With r2SCAN+rVV10, we obtain for Cu2Al2SeS3 (space group Pm, #6) a cell volume per atom of 18.9 Å3/atom.